First-principles data

formula	symmetry	functional	remark	highest zone-center phonon frequency [cm-1]
Mg2Pb2Zn3S7 (magnesium lead zinc sulfide)	Cm, no. 8	MACE-MPA-0 (machine-learned potential)	without LO-TO splitting	325
Fe7Co	I4/mmm	SevenNet-0 (machine-learned potential)	without LO-TO splitting	258
Fe5GaGe2	I4/mmm	PBEsol	without LO-TO splitting	325
YSiTe3	P-31m, no. 162	MACE-MPA-0+D3(BJ) (machine-learned potential)	without LO-TO splitting	499